crystal, symmetry, theory, result, measured
LaTiBi, P4/nmm, r2SCAN meta-GGA, mass density 7.89 g/cm³; energy relative to the most stable decomposition products 259 meV/atom; crystal binding energy relative to isolated atoms 4.25 eV atom⁻¹; DOS at the Fermi level 0.65 per eV per atom, -
LiYbAlF6, P-31c, r2SCAN meta-GGA, mass density 4.98 g/cm³; energy relative to the most stable decomposition products -5 meV/atom; crystal binding energy relative to isolated atoms 5.15 eV atom⁻¹, -
Rh5As4P, Pnma, r2SCAN+rVV10, mass density 9.28 g/cm³; energy relative to the most stable decomposition products 83 meV/atom; crystal binding energy relative to isolated atoms 5.05 eV atom⁻¹; DOS at the Fermi level 0.38 per eV per atom, -
Li2Sc3P3S, R3m, r2SCAN meta-GGA, mass density 2.88 g/cm³; energy relative to the most stable decomposition products 36 meV/atom; DOS at the Fermi level 0.10 per eV per atom, -
zinc-blende GeSi, -, r2SCAN meta-GGA, mass density 3.92 g/cm³; energy relative to the most stable decomposition products 13 meV/atom; crystal binding energy relative to isolated atoms 4.26 eV atom⁻¹, -
KSrHfNbO6, F-43m, r2SCAN meta-GGA, mass density 6.13 g/cm³; energy relative to the most stable decomposition products 2 meV/atom; crystal binding energy relative to isolated atoms 6.46 eV atom⁻¹, -
ScMo2N3, P63/mmc, r2SCAN meta-GGA, mass density 7.48 g/cm³; energy relative to the most stable decomposition products 135 meV/atom; crystal binding energy relative to isolated atoms 5.89 eV atom⁻¹; DOS at the Fermi level 0.60 per eV per atom, -
TaW2, Fd-3m, r2SCAN meta-GGA, mass density 17.59 g/cm³; energy relative to the most stable decomposition products 185 meV/atom; crystal binding energy relative to isolated atoms 7.90 eV atom⁻¹; DOS at the Fermi level 0.74 per eV per atom, -
CoSnF4, Pna21, r2SCAN+U+rVV10, mass density 5.26 g/cm³; energy relative to the most stable decomposition products 24 meV/atom, -
ScGa3O6, P21/m, r2SCAN meta-GGA, mass density 5.23 g/cm³; energy relative to the most stable decomposition products 7 meV/atom, -
perovskite MgGeO3, Pnma, r2SCAN meta-GGA, mass density 5.25 g/cm³; energy relative to the most stable decomposition products 100 meV/atom; crystal binding energy relative to isolated atoms 5.07 eV atom⁻¹, "MgGeO3 (ilmenite, R-3): density = 4.97 g/cm³"
Mg2GeO4, Imma, r2SCAN meta-GGA, mass density 4.26 g/cm³; crystal binding energy relative to isolated atoms 5.18 eV atom⁻¹, "Mg2GeO4 (olivine, Pnma): density = 4.018 g/cm³ (298 K)"
Cu2MoO5, I41/a, r2SCAN+U, mass density 5.37 g/cm³; energy relative to the most stable decomposition products 60 meV/atom, -
InSe, P42/m, r2SCAN+rVV10, mass density 4.51 g/cm³; energy relative to the most stable decomposition products 50 meV/atom; crystal binding energy relative to isolated atoms 3.28 eV atom⁻¹, "InSe (rhombohedral, R3m): density = 5.53 g/cm³"
LaLuGa2O6, C2/c, r2SCAN meta-GGA, mass density 6.68 g/cm³; crystal binding energy relative to isolated atoms 6.08 eV atom⁻¹, -
VMnH4, I41/amd, r2SCAN meta-GGA, mass density 4.49 g/cm³; energy relative to the most stable decomposition products 6 meV/atom; crystal binding energy relative to isolated atoms 3.04 eV atom⁻¹; DOS at the Fermi level 0.16 per eV per atom, -